DFT results

tetragonal Hf2PtPb in P4/mmm, No. 123 | DFT (PBEsol) | atomic volume: 19.5 A^3/atom
L12 PtNi3, Au_Pt center, 1 of 8 replaced | DFT (PBEsol) | substitution energy: 0.55 eV
trigonal SrMg2As2 in P-3m1, No. 164, (10-11) slab, 10.1 Å thick layer | hybrid DFT (HSE06) | E_vac − E_CBM: 2.07 eV
cubic CuPtSb in F-43m, No. 216, (110) slab, 10.7 Å thick layer | DFT (PBEsol) | specific surface energy: 1.02 J/m²
TiSTe in R-3m, sheet, 1 layer | optB88-vdW (remark: doubtful) | electron work function: 4.80 eV
orthorhombic SrCuO2, Y_Sr center, 1 of 8 replaced | N12 (remark: doubtful: it includes the strain energy of another functional's geometry) | substitution energy: -1.75 eV
hexagonal TiNbCAs in P-6m2, No. 187, (11-20) slab, 4.9 Å thick layer | optB88-vdW | electron work function: 4.07 eV
tetragonal Sr3MgIn2 in P4/mmm, No. 123, (110) slab, 5.7 Å thick layer | DFT (PBEsol) (remark: doubtful: this method may have relaxed the cell to another structure than the given one) | electron work function: 2.75 eV
CuBO2 in I-42d, Pb substituting for B, 1 in 10 | TASK | calculated max. energy gap near E_F: 2.277 eV | calculated HOMO-LUMO gap: 0.000 eV
rhombohedral CoPdSi4 in R-3m, No. 166, Si_Co^{0} center, 24-atom simulation cell, with respect to the elemental phases | DFT (PBEsol) | formation energy: 3.55 eV
Ti2PdIn in P4/mmm, neutral Pd vacancy, 32-atom cell, from the pure elements | DFT (PBEsol) | formation energy: 2.66 eV
tetragonal Li2AgAsS4 in I-42m, No. 121, (100) slab, 8.3 Å thick layer | sX-LDA | E_vac − E_CBM: 4.75 eV
tetragonal Sc5RuAu4 in P4/mmm, No. 123, (101) slab, 12.9 Å thick layer | DFT (r2SCAN) | average distance from each atom to its closest neighbor: 2.782 Å | z_max − z_min of the slab's atomic positions: 12.41 Å | minimum interatomic distance: 2.523 Å
epsilon-W2C | DFT (r2SCAN) | DOS within ~0.4 eV of E_F: 0.528 states/eV per atom
cubic ordered Sc0.75Al0.25N in P-43m, No. 215 | r2SCAN0 | atomic volume: 13.3 A^3/atom
dugganite-type Pb3Mn3P2TeO14, V_Pb^{0} center, 46-atom supercell | r2SCAN+rVV10 (remark: not the ground state) | calculated max. energy gap near E_F: 0.897 eV | calculated HOMO-LUMO gap: 0.897 eV
tetragonal ScRu2Ga2 in P4/mbm, No. 127 | hybrid DFT (HSE06) | calculated electronic band gap: 0.00 eV
monoclinic Hf6C3N2O in C2/m, No. 12 | SevenNet-0 (machine-learned potential) | atomic volume: 12.2 A^3/atom
orthorhombic Pd4Ag in Immm, No. 71 | HISS | DOS within ~0.2 eV of E_F: 0.921 states/eV per atom
RbCl2 in I4/mmm, (100) surface, 4.5 Å film | r2SCAN+SOC (remark: doubtful: it includes the strain energy of another functional's geometry) | specific surface energy: 0.21 J/m²
ZrNi2Al5 in I4/mmm, W substituting for Zr, 1 in 5 | optB86b-vdW | DOS within ~0.4 eV of E_F: 0.293 states/eV per atom
tetragonal Ba2Se3 in I41md, No. 109, (110) slab, 10.7 Å thick layer | PET-MAD-S 1.6+D3(BJ) (machine-learned potential) | specific surface energy: 0.54 J/m²
tetragonal Ca2SrFeO6 in I4/m, No. 87 | DFT (PBEsol) (remark: doubtful: the run may have ended in a false, metastable or unconverged electronic or spin state) | DOS within ~0.4 eV of E_F: 0.458 states/eV per atom | spin polarisation of the electronic states near the Fermi level: 9.67 % | largest single-site spin moment (m_max): 2.347 Bohr magnetons
orthorhombic FeCo4Pt6Cu in Pmm2, No. 25 | hybrid DFT (HSE06) (remark: doubtful: the cell isn't fully relaxed) | net spin moment: 1.23 μB/atom
UPt3 in P63/mmc | hybrid DFT (HSE06) | net spin moment: 0.45 μB/atom
NbPt2 in Immm, Cd substituting for Pt, 1 in 18 | optB88-vdW | DOS within ~0.4 eV of E_F: 0.565 states/eV per atom
tetragonal FePt2Ni in P4/mmm, No. 123, Cd_Ni center, 25% Cd doping | DFT (PBEsol) | DOS within ~0.4 eV of E_F: 0.929 states/eV per atom | spin polarisation of the electronic states near the Fermi level: -56.86 % | total spin magnetic moment of the cell: 17.54 Bohr magnetons | largest single-site spin moment (m_max): 3.173 Bohr magnetons
monoclinic V2CuGa in P21/m, No. 11 | HISS | DOS within ~0.2 eV of E_F: 0.280 states/eV per atom
rhombohedral PtPdAgB in R3m, No. 160 | hybrid DFT (HSE06) | DOS within ~0.4 eV of E_F: 0.188 states/eV per atom
monoclinic Zr4Zn2S in C2/m, No. 12, (010) slab, 9.4 Å thick layer | HSEsol | electron work function: 3.34 eV
tetragonal Hf4AlP in P4/mcc, No. 124 | PET-OMAD-S (machine-learned potential) | single-crystal elastic constant C44: 79.98 GPa | Voigt-Reuss-Hill Poisson ratio ν_VRH: 0.258 | longitudinal sound speed in the polycrystalline material: 4.231 km/s | polycrystalline shear wave velocity: 2.415 km/s | elastic-constant Debye temperature T_D: 302.3 K
tetragonal BaAlSiF in P4/nmm, No. 129, (100) slab, 12.6 Å thick layer | DFT (r2SCAN) | ionization potential: 3.23 eV